r2SCAN shifted to the HSE06 gap run on yttrium titanium oxysulfide (Y2Ti2O5S2) [I4/mmm] finished: n(0) = 2.38, electronic contribution to the dielectric constant = 5.65, refractive index at 589 nm = 2.50, birefringence Δn at long wavelengths = 0.041, birefringence (λ = 589 nm) = 0.059, direct absorption onset at α = 1 μm⁻¹ = 2.80 eV
r2SCAN+U shifted to the HSE06 gap run on ZnNiSi2O6 [C2/c] finished: n(0) = 1.73, electronic contribution to the dielectric constant = 2.99, refractive index at 589 nm = 1.75, birefringence Δn at long wavelengths = 0.040, birefringence (λ = 589 nm) = 0.041, Abbe coefficient = 58
r2SCAN+rVV10 shifted to the HSE06 gap run on RbLaMnS3 [Cmcm] finished: n(0) = 2.12, electronic contribution to the dielectric constant = 4.52, refractive index at 589 nm = 2.22, birefringence Δn at long wavelengths = 0.167, birefringence (λ = 589 nm) = 0.210, Abbe coefficient = 15
r2SCAN+rVV10 shifted to the HSE06 gap run on KAuI3 [P21/c] finished: n(0) = 3.28, electronic contribution to the dielectric constant = 10.7, refractive index at 589 nm = 1.97, birefringence Δn at long wavelengths = 2.065, birefringence (λ = 589 nm) = 1.390, direct absorption onset at α = 1 μm⁻¹ = 0.87 eV
r2SCAN+rVV10 shifted to the HSE06 gap run on C11H12ClFN2O2 [P-1] finished: n(0) = 1.74, electronic contribution to the dielectric constant = 3.02, refractive index at 589 nm = 1.78, birefringence Δn at long wavelengths = 0.404, birefringence (λ = 589 nm) = 0.453, Abbe coefficient = 23
r2SCAN shifted to the HSE06 gap run on Fr2RuO2F4 [C2/m] finished: n(0) = 1.82, electronic contribution to the dielectric constant = 3.32, refractive index at 589 nm = 1.87, birefringence Δn at long wavelengths = 0.494, birefringence (λ = 589 nm) = 0.573, Abbe coefficient = 20
r2SCAN+rVV10 shifted to the HSE06 gap run on C5H10N2O5 [C2/c] finished: n(0) = 1.58, electronic contribution to the dielectric constant = 2.50, refractive index at 589 nm = 1.59, birefringence Δn at long wavelengths = 0.211, birefringence (λ = 589 nm) = 0.220, Abbe coefficient = 61
r2SCAN+rVV10 shifted to the HSE06 gap run on SeOF2 [P21] finished: n(0) = 1.80, electronic contribution to the dielectric constant = 3.24, refractive index at 589 nm = 1.83, birefringence Δn at long wavelengths = 0.025, birefringence (λ = 589 nm) = 0.029, Abbe coefficient = 36
r2SCAN shifted to the HSE06 gap run on bismuth cuprate (Bi2CuO4) [I4/mmm] finished: n(0) = 2.64, electronic contribution to the dielectric constant = 6.95, refractive index at 589 nm = 3.11, birefringence Δn at long wavelengths = 0.374, birefringence (λ = 589 nm) = 0.874, direct absorption onset at α = 1 μm⁻¹ = 2.12 eV
r2SCAN+U shifted to the HSE06 gap run on Cs2U3MoO12 [R-3m] finished: n(0) = 2.23, electronic contribution to the dielectric constant = 4.96, refractive index at 589 nm = 2.55, birefringence Δn at long wavelengths = 0.109, birefringence (λ = 589 nm) = 0.820, direct absorption onset at α = 1 μm⁻¹ = 1.67 eV
r2SCAN+rVV10 shifted to the HSE06 gap run on BaAgP [I41md] finished: n(0) = 3.30, electronic contribution to the dielectric constant = 10.9, refractive index at 589 nm = 4.11, birefringence Δn at long wavelengths = 0.276, birefringence (λ = 589 nm) = 0.964, direct absorption onset at α = 1 μm⁻¹ = 1.00 eV
r2SCAN shifted to the HSE06 gap run on RbCuBeSe2 [Cmme] finished: n(0) = 2.20, electronic contribution to the dielectric constant = 4.84, refractive index at 589 nm = 2.31, birefringence Δn at long wavelengths = 0.175, birefringence (λ = 589 nm) = 0.255, Abbe coefficient = 13
r2SCAN+rVV10 shifted to the HSE06 gap run on Ba6N3ClF2 [P-3m1] finished: n(0) = 2.19, electronic contribution to the dielectric constant = 4.79, refractive index at 589 nm = 2.43, birefringence Δn at long wavelengths = 0.001, birefringence (λ = 589 nm) = 0.066, direct absorption onset at α = 1 μm⁻¹ = 2.11 eV
r2SCAN+rVV10 shifted to the HSE06 gap run on Rb3Sr2CaCl9 [P-3m1] finished: n(0) = 1.59, electronic contribution to the dielectric constant = 2.52, refractive index at 589 nm = 1.61, birefringence Δn at long wavelengths = 0.000, birefringence (λ = 589 nm) = 0.001, Abbe coefficient = 46
r2SCAN shifted to the HSE06 gap run on Na6OTe2 [P-3m1] finished: n(0) = 2.10, electronic contribution to the dielectric constant = 4.43, refractive index at 589 nm = 2.28, birefringence Δn at long wavelengths = 0.038, birefringence (λ = 589 nm) = 0.020, direct absorption onset at α = 1 μm⁻¹ = 2.44 eV
r2SCAN shifted to the HSE06 gap run on NaTiO(AsO4) [P21/c] finished: n(0) = 1.91, electronic contribution to the dielectric constant = 3.64, refractive index at 589 nm = 1.95, birefringence Δn at long wavelengths = 0.209, birefringence (λ = 589 nm) = 0.234, Abbe coefficient = 28
r2SCAN+rVV10 shifted to the HSE06 gap run on PbCdGe2Cl8 [P-1] finished: n(0) = 2.02, electronic contribution to the dielectric constant = 4.09, refractive index at 589 nm = 2.10, birefringence Δn at long wavelengths = 0.068, birefringence (λ = 589 nm) = 0.080, Abbe coefficient = 19
r2SCAN shifted to the HSE06 gap run on ZnNbF6 [P312] finished: n(0) = 1.57, electronic contribution to the dielectric constant = 2.48, refractive index at 589 nm = 1.60, birefringence Δn at long wavelengths = 0.022, birefringence (λ = 589 nm) = 0.018, direct absorption onset at α = 1 μm⁻¹ = 2.40 eV
r2SCAN+rVV10 shifted to the HSE06 gap run on KSbTeSe [P3m1] finished: n(0) = 3.41, electronic contribution to the dielectric constant = 11.6, refractive index at 589 nm = 4.63, birefringence Δn at long wavelengths = 0.505, birefringence (λ = 589 nm) = 1.550, direct absorption onset at α = 1 μm⁻¹ = 1.79 eV
r2SCAN+rVV10 shifted to the HSE06 gap run on CsAs4O6Br [P6/mmm] finished: n(0) = 1.94, electronic contribution to the dielectric constant = 3.76, refractive index at 589 nm = 1.99, birefringence Δn at long wavelengths = 0.138, birefringence (λ = 589 nm) = 0.157, Abbe coefficient = 25
r2SCAN+rVV10 shifted to the HSE06 gap run on Cs3Sr2Br5Cl2 [I4/mmm] finished: n(0) = 1.64, electronic contribution to the dielectric constant = 2.67, refractive index at 589 nm = 1.66, birefringence Δn at long wavelengths = 0.001, birefringence (λ = 589 nm) = 0.001, Abbe coefficient = 38
r2SCAN+rVV10 shifted to the HSE06 gap run on RbAgMnSe2 [Cmme] finished: n(0) = 2.36, electronic contribution to the dielectric constant = 5.57, refractive index at 589 nm = 2.56, birefringence Δn at long wavelengths = 0.100, birefringence (λ = 589 nm) = 0.178, direct absorption onset at α = 1 μm⁻¹ = 2.75 eV
r2SCAN shifted to the HSE06 gap run on YSe3O9 [Cc] finished: n(0) = 1.83, electronic contribution to the dielectric constant = 3.34, refractive index at 589 nm = 2.27, birefringence Δn at long wavelengths = 0.283, birefringence (λ = 589 nm) = 0.937, direct absorption onset at α = 1 μm⁻¹ = 2.11 eV
r2SCAN+rVV10 shifted to the HSE06 gap run on C6H8Cl8N4Pt [Pnnm] finished: n(0) = 1.85, electronic contribution to the dielectric constant = 3.43, refractive index at 589 nm = 1.91, birefringence Δn at long wavelengths = 0.169, birefringence (λ = 589 nm) = 0.176, Abbe coefficient = 19
r2SCAN shifted to the HSE06 gap + spin-orbit coupling run on BiAl2Se4 [P4/nnc] finished: n(0) = 2.76, electronic contribution to the dielectric constant = 7.64, refractive index at 589 nm = 3.38, birefringence Δn at long wavelengths = 0.197, birefringence (λ = 589 nm) = 0.217, direct absorption onset at α = 1 μm⁻¹ = 2.20 eV
r2SCAN shifted to the HSE06 gap run on barium zinc fluoride (BaZnF4) [I4/mcm] finished: n(0) = 1.49, electronic contribution to the dielectric constant = 2.21, refractive index at 589 nm = 1.50, birefringence Δn at long wavelengths = 0.005, birefringence (λ = 589 nm) = 0.005, Abbe coefficient = 86; vs lab value: BaZnF4 (Cmc21): refractive index 1.507 (at 1060 nm, middle principal value)
r2SCAN+rVV10 shifted to the HSE06 gap run on C15H9F3O2 [P21] finished: n(0) = 1.77, electronic contribution to the dielectric constant = 3.12, refractive index at 589 nm = 1.83, birefringence Δn at long wavelengths = 0.269, birefringence (λ = 589 nm) = 0.312, Abbe coefficient = 17
r2SCAN+rVV10 shifted to the HSE06 gap run on C16H14CuN8 [P21/c] finished: n(0) = 1.85, electronic contribution to the dielectric constant = 3.43, refractive index at 589 nm = 1.90, birefringence Δn at long wavelengths = 0.246, birefringence (λ = 589 nm) = 0.280, Abbe coefficient = 22
r2SCAN+rVV10 shifted to the HSE06 gap run on cubic CsSnCl3 [Pm-3m] finished: n(0) = 2.25, electronic contribution to the dielectric constant = 5.06, refractive index at 589 nm = 2.40, direct absorption onset at α = 1 μm⁻¹ = 1.17 eV, calculated E_onset − Eg = 0.03 eV, direct absorption onset at α = 10 μm⁻¹ = 2.27 eV
r2SCAN shifted to the HSE06 gap run on CaAg2CuF6 [P21/c] finished: n(0) = 1.58, electronic contribution to the dielectric constant = 2.49, refractive index at 589 nm = 1.59, birefringence Δn at long wavelengths = 0.028, birefringence (λ = 589 nm) = 0.031, Abbe coefficient = 59
r2SCAN shifted to the HSE06 gap run on Ca2MgReN4 [Pmn21] finished: n(0) = 2.88, electronic contribution to the dielectric constant = 8.30, refractive index at 589 nm = 2.17, birefringence Δn at long wavelengths = 0.279, birefringence (λ = 589 nm) = 0.278, direct absorption onset at α = 1 μm⁻¹ = 0.98 eV
r2SCAN shifted to the HSE06 gap run on LiSr2(CN2)Br3 [Fd-3m] finished: n(0) = 1.85, electronic contribution to the dielectric constant = 3.42, refractive index at 589 nm = 1.88, Abbe coefficient = 34, direct absorption onset at α = 1 μm⁻¹ = 5.62 eV, calculated E_onset − Eg = 0.39 eV